crystal & symmetry & case & theory & remark & largest spin moment on one atom [μB] \\
\hline
Mn2CoAl & F-43m & -1.5% biaxial strain in the (110) plane & r2SCAN & doubtful: the run may have ended in a false, metastable or unconverged electronic or spin state & 3.642 \\